Crystal, Symmetry, System, Functional, Energy relative to the unstrained structure [meV per atom], Average in-plane stress (tensile positive) [GPa]
Zn3STe2, Cm, +1.5% isotropic strain within the (010) plane, PET-OMat-S (machine-learned potential), 3.472, 1.380
CaCo2Zn9, P6/mmm, "-3.6% biaxial strain in (0001), no Poisson relaxation", DFT (PBEsol), 34.38, -11.03